Computed values

- isolated Pd adatom at the A-type step (square microfacet) of Cu(111): transition-state theory on r2SCAN+rVV10 (remark: this method missed its lab check on barriers) hop frequency per pathway for crossing the descending step at 25 °C 0.017 s⁻¹, hop frequency per pathway for crossing the descending step at 100 °C 11 s⁻¹, hop frequency per pathway for crossing the descending step at 250 °C 18000 s⁻¹, hop frequency per pathway for crossing the descending step at 400 °C 1.1e+06 s⁻¹